Computed values

With PBEsol on r2SCAN+rVV10 geometries, we obtain for a perovskite SrHfO3 supercell of 8 formula units with 1 Hf replaced by Y and another 1 by Nb (lowest arrangement found, stress-free, space group P-1, pseudocubic axes a ≤ b ≤ c) (remark: not checked against measurements) a mean Born effective charge of O along a of -2.74 e, a mean Born effective charge of O along b of -2.77 e and a mean Born effective charge of O along c of -2.73 e.